Calculations on lead tin titanium oxide (Pb$_2$SnTiO$_6$) [P4/mmm] with SevenNet-l3i5 (machine-learned potential) (remark: without LO-TO splitting) yield a highest optical phonon frequency at Γ of 702 cm⁻¹. Calculations on IrCo$_3$ intermetallic [Pm$\bar{3}$m] with PET-OMat-S (machine-learned potential) (remark: without LO-TO splitting) yield a highest optical phonon frequency at Γ of 205 cm⁻¹. With MACE-MPA-0 (machine-learned potential), we obtain for Fe2Co3Ni3 [P-4m2] (remark: without LO-TO splitting) a highest optical phonon frequency at Γ of 248 cm⁻¹. Calculations on Ca$_2$FeH$_6$ (calcium iron hydride) [Fm$\bar{3}$m] with PBEsol (remark: without LO-TO splitting) yield a highest optical phonon frequency at Γ of 1736 cm⁻¹. With PET-MAD-S 1.6 (machine-learned potential), we obtain for yttrium scandium nitride (Y$_2$Sc$_3$N$_5$) [C2/m] (remark: without LO-TO splitting) a highest optical phonon frequency at Γ of 615 cm⁻¹. With PBEsol, we obtain for AuCa$_6$N$_2$Si [Fm$\bar{3}$m] (remark: without LO-TO splitting) a highest optical phonon frequency at Γ of 412 cm⁻¹. With PBEsol, we obtain for CsSnF$_3$ (cesium tin fluoride) [Pm$\bar{3}$m] (remark: without LO-TO splitting) a highest optical phonon frequency at Γ of 114 cm⁻¹. Calculations on CdOTe$_2$Zn$_2$ [Cm] with PBEsol (remark: without LO-TO splitting) yield a highest optical phonon frequency at Γ of 465 cm⁻¹. Calculations on B2 zirconium cobalt with LDA (remark: doubtful; without LO-TO splitting) yield a highest optical phonon frequency at Γ of 193 cm⁻¹. Calculations on a 2D slab of InSe (indium monoselenide) (ε$_{biax}$ = +2% in plane) with PET-MAD-S 1.6 (machine-learned potential) (remark: without LO-TO splitting) yield a highest optical phonon frequency at Γ of 222 cm⁻¹. Calculations on indium gallium aluminum arsenide (In$_3$Ga$_2$AlAs$_6$) [C2] with PBEsol (remark: without LO-TO splitting) yield a highest optical phonon frequency at Γ of 332 cm⁻¹. With PW91, we obtain for InAlBi2 [Amm2] (remark: without LO-TO splitting) a highest optical phonon frequency at Γ of 164 cm⁻¹.